Simulation summary

Q: What does rev-vdW-DF2 give for an ordered monolayer of the carboxylic acid C11H5F17O2 (R-COOH → RCOO* + ½ H2, R = 1H,1H,2H,2H-perfluorodecyl) on bare Nb(110) (3.72 molecules per nm², 2 per cell) (remark: not checked against measurements; a carboxylate has bent over, and binds through its carbon too)?
A: The reaction energy per molecule relative to the uncoated surface and gas-phase molecules (negative = favorable) is -3.84 eV and the ΔE_rxn per unit area (vs uncoated surface + gas, negative if exothermic) is -14.3 eV/nm².

Q: What does optB88-vdW on rev-vdW-DF2 geometries give for an ordered monolayer of the silanetriol C10H7F17O3Si (O-H* + R-Si(OH)3 → O-Si(OH)2R* + H2O, R = 1H,1H,2H,2H-perfluorodecyl) on Si(111), with one OH on each top Si atom (packing density 2.61 molecules/nm², 1 per supercell) (remark: not checked against measurements; the silanes aren't cross-linked)?
A: The reaction energy per molecule relative to the uncoated surface and gas-phase molecules (negative = favorable) is -2.18 eV.

Q: What does r2SCAN+rVV10 on rev-vdW-DF2 geometries give for an ordered monolayer of the carboxylic acid C12H25NO2 (R-COOH → RCOO* + ½ H2, R = 11-aminoundecyl) on pristine Ir(111) (packing density 4.49 molecules/nm², 2 per supercell) (remark: not checked against measurements; a thicker slab probably binds a little more strongly)?
A: The reaction energy per molecule relative to the uncoated surface and gas-phase molecules (negative = favorable) is -1.89 eV.

Task: estimate the optB88-vdW on rev-vdW-DF2 geometries result for an ordered monolayer of the amine C12H27N (R-NH2 → RNH2*, R = dodecyl) on bare θ-TaN(0001), ending in Ta (packing density 3.84 molecules/nm², 2 per supercell) (remark: not checked against measurements; the uncoated surface has a lower, rebuilt form).
Answer: reaction energy per molecule relative to the uncoated surface and gas-phase molecules (negative = favorable) -2.49 eV

Task: estimate the BEEF-vdW on rev-vdW-DF2 geometries result for an ordered monolayer of the phosphonic acid C11H26NO3P (R-PO(OH)2 → RPO3H* + ½ H2, R = 11-aminoundecyl) on bare Ta(110) (5.21 molecules per nm², 2 per cell) (remark: not checked against measurements).
Answer: reaction energy per molecule relative to the uncoated surface and gas-phase molecules (negative = favorable) -3.10 eV and WF of the uncoated surface 5.01 eV

Q: What does r2SCAN+rVV10 on rev-vdW-DF2 geometries give for an ordered monolayer of the thiol C4H10S (R-SH → RS* + H*, R = butyl, H* on a surface anion) on bare tetragonal SrTiO3(001), SrO-ended (packing density 4.95 molecules/nm², 3 per supercell) (remark: not checked against measurements; protons moved, so the layer isn't quite the equation's product)?
A: The reaction energy per molecule relative to the uncoated surface and gas-phase molecules (negative = favorable) is -1.53 eV.

Task: estimate the rev-vdW-DF2 result for an ordered monolayer of the carboxylic acid C7H5F9O2 (R-COOH → RCOO* + ½ H2, R = 1H,1H,2H,2H-perfluorohexyl) on bare NiAl(110) (2.89 molecules per nm², 1 per cell) (remark: not checked against measurements).
Answer: reaction energy per molecule relative to the uncoated surface and gas-phase molecules (negative = favorable) -1.92 eV, ΔE_rxn per unit area (vs uncoated surface + gas, negative if exothermic) -5.5 eV/nm² and WF of the uncoated surface 4.91 eV

Q: What does r2SCAN+rVV10 on rev-vdW-DF2 geometries give for an ordered monolayer of the phosphonic acid C12H24F3O3P (R-PO(OH)2 → RPO3H* + ½ H2, R = 12,12,12-trifluorododecyl) on uncoated TiN(100) substrate (packing density 3.2 molecules/nm², 2 per supercell) (remark: not checked against measurements)?
A: The reaction energy per molecule relative to the uncoated surface and gas-phase molecules (negative = favorable) is -4.31 eV and the WF of the uncoated surface is 2.79 eV.

Task: estimate the BEEF-vdW on rev-vdW-DF2 geometries result for an ordered monolayer of the phosphonic acid C7H9O3P (R-PO(OH)2 → RPO3H* + ½ H2, R = benzyl) on pristine Pt(111) (packing density 3.75 molecules/nm², 1 per supercell) (remark: not checked against measurements; includes a rearrangement of the surface).
Answer: reaction energy per molecule relative to the uncoated surface and gas-phase molecules (negative = favorable) -0.55 eV

Task: estimate the optB88-vdW on rev-vdW-DF2 geometries result for an ordered monolayer of the phosphonic acid C7H9O3P (R-PO(OH)2 → RPO3H* + H*, R = benzyl, H* on a surface anion) on bare GaN(10-10) (2.43 molecules per nm², 2 per cell) (remark: not checked against measurements; protons moved, so the layer isn't quite the equation's product).
Answer: reaction energy per molecule relative to the uncoated surface and gas-phase molecules (negative = favorable) -6.03 eV

Task: estimate the BEEF-vdW on rev-vdW-DF2 geometries result for an ordered monolayer of the amine C12H27N (R-NH2 → RNH2*, R = dodecyl) on bare rutile SnO2(110) (packing density 3.11 molecules/nm², 2 per supercell) (remark: not checked against measurements; sensitive to the slab's thickness).
Answer: reaction energy per molecule relative to the uncoated surface and gas-phase molecules (negative = favorable) -2.04 eV

Q: What does rev-vdW-DF2 give for an ordered monolayer of the sulfonic acid C10H5F17O3S (R-SO3H → RSO3* + ½ H2, R = 1H,1H,2H,2H-perfluorodecyl) on pristine Mo(110) (packing density 2.86 molecules/nm², 1 per supercell) (remark: not checked against measurements)?
A: The reaction energy per molecule relative to the uncoated surface and gas-phase molecules (negative = favorable) is -3.08 eV, the ΔE_rxn per unit area (vs uncoated surface + gas, negative if exothermic) is -8.8 eV/nm² and the WF of the uncoated surface is 4.85 eV.